DFT results

The (100) surface of LaCoGeN (P4/nmm) (5.7 Å film) was studied in r2SCAN+rVV10, where its work function φ equals 2.83 eV.

Within DFT (PBEsol), a (112̄0)-oriented surface of GdAl₂Si₂ (gadolinium aluminum silicide) (P3̄m1) (film thickness 8.3 Å) is found to have a work function φ of 3.94 eV.

A (110)-oriented surface of Sc₂PdCuAl₄ intermetallic (Amm2) (film thickness 8.8 Å) was studied in DFT (r2SCAN), where its work function φ equals 4.35 eV.

A (010)-oriented surface of YIrSi (yttrium iridium silicide) (Pnma) (film thickness 6.3 Å) was studied in hybrid DFT (HSE06), where its work function φ equals 4.03 eV.

A (100)-oriented surface of HfNiSi₃ (hafnium nickel silicide) (Cmmm) (film thickness 5.8 Å) was studied in DFT (r2SCAN), where its work function φ equals 4.73 eV.

Within TM, a (100)-oriented surface of TiMo₂Al₂ intermetallic (P4/mbm) (film thickness 6.7 Å) is found to have a work function φ of 4.30 eV.

A (0001)-oriented surface of Pt₄B (platinum boride) (R3̄m) (film thickness 5.3 Å) was studied in vdW-DF3-opt2, where its work function φ equals 5.73 eV.

Within DFT (PBEsol), a (001)-oriented slab of Y₂Sb (yttrium antimonide) (~8 Å thick, outermost Y replaced by Er) is found to have a work function φ of 2.57 eV.

Within DFT (r2SCAN), a (110)-oriented slab of Ni₄Zn intermetallic (around 12 Å thick, {210} surface in the parent cubic setting, substitutional Pt on the outermost Ni sites) (remark: doubtful) is found to have a work function φ of 4.92 eV.

Within DFT (PBEsol), a (112̄0)-oriented slab of La₂NiCuO₆ (lanthanum nickel copper oxide) (~11 Å thick, outermost O replaced by S) is found to have a work function φ of 6.56 eV.

Within r2SCAN+D3(BJ)-ATM, the (10-10) surface of Hf3RhPd2Al3 (P-62m) (18.6 Å film) is found to have a work function φ of 3.98 eV.

The (110) surface of V3Cr5 (P4/mmm) (4.0 Å film) was studied in HISS, where its work function φ equals 4.60 eV.

Within DFT (LDA), a (100)-oriented surface of YIrSi₃ (yttrium iridium silicide) (I4mm) (film thickness 6.2 Å) is found to have a work function φ of 4.44 eV.

Within HSE12, the (110) surface of WMo9 (P4/mmm) (6.6 Å film) is found to have a work function φ of 4.84 eV.

A (100)-oriented slab of PdAu₄In intermetallic (thickness t ≈ 9 Å (ordered-cell indices)) was studied in MGGAC, where its work function φ equals 4.89 eV.

Within hybrid DFT (HSE06), the (110) surface of ScHfRhCo (F-43m) (8.9 Å film) is found to have a work function φ of 4.04 eV.